Compound  Symmetry  Case  Method  Result
Ba5Ru2O11(010) surface  C2/c, No. 15  terminated by Ba (out of Ba3Ru2), with O, 4 O, Ba2Ru2 (out of Ba3Ru2) and 2 O beneath  r2SCAN  local magnetic moment of the topmost Ru atoms 1.37 μB
NbRb2F6(10-10) surface  P-3m1, No. 164  RbF-terminated, with 2 F beneath  r2SCAN  local magnetic moment of the topmost Nb atoms 0.46 μB
ZnFe2(AsO4)2(OH)2  P21/c  (001) surface, ending in O over half a plane of Fe2O2 and AsO  r²SCAN+U  local magnetic moment of the topmost Fe atoms 3.79 μB
FeInB2O6(10-14) surface  R-3, No. 148  O-terminated, with O and FeInB2O2 beneath  r²SCAN+U  local magnetic moment of the topmost Fe atoms 3.90 μB
Eu2GeB2O8(100) surface  Pbcn, No. 60  O-terminated, with B beneath  r2SCAN  local magnetic moment of the topmost Eu atoms 6.03 μB
NiSeO4(112) surface  Cmcm, No. 63  O-terminated, with O beneath  r²SCAN+U  local magnetic moment of the topmost Ni atoms 1.68 μB
NiCaP2O7(100) surface  P-1, No. 2  O-terminated, with O beneath  r²SCAN+U  local magnetic moment of the topmost Ni atoms 1.71 μB
EuSi6(001) surface  Cmcm, No. 63  terminated by half a plane of Eu, with Si beneath  r2SCAN  local magnetic moment of the topmost Eu atoms 6.84 μB
BaCaCo2F8  P-1  (110) surface, ending in 2 F over F  r²SCAN+U  local magnetic moment of the topmost Co atoms 2.56 μB
Nb2Co7  Fmmm  (001) surface, ending in 2 Co over Nb  r2SCAN  local magnetic moment of the topmost Co atoms 1.81 μB
Co4Fe3Ge2(01-13) surface  P-3m1, No. 164  Co4Fe3Ge2-terminated, with Co4Fe3Ge2 beneath  r2SCAN  local magnetic moment of the topmost Fe atoms 3.06 μB
Sc5Ge2Te2(001) surface  Cmce, No. 64  terminated by 2 Sc, with Ge beneath  r2SCAN  local magnetic moment of the topmost Sc atoms 0.13 μB